Calculated properties

Q: What does r2SCAN+SOC give for In substituting for Sn in SnSi3 in R-3m (1 in 8)?
A: The DOS within ~0.4 eV of E_F is 0.079 states/eV per atom.